DFT results

crystal; space group; case; method; tensile modulus at low strain [GPa]
RuSi; Pm-3m; in compression along [111], other stresses relaxed; r2SCAN meta-GGA; 207
hexagonal tantalum disilicide; No. 180; C40 crystal, stretched in the [0001] direction, cell otherwise free to relax; r2SCAN meta-GGA; 442
cubic zirconium mononitride; No. 225; tensile axis ∥ [210], all other σ_ij = 0; r2SCAN meta-GGA; 397